Calculations on a native Hf interstitial (Hf_i) in baddeleyite-type HfO2 (net spin 1 μB at charge +1 and 0 μB at charge 0, in a metastable form at charge +1) with HISS (remark: such values missed their lab check) yield a vertical emission energy if radiative (electron capture at charge +1) of 0.38 eV and a vertical photoionization energy (electron release from charge 0) of 1.98 eV.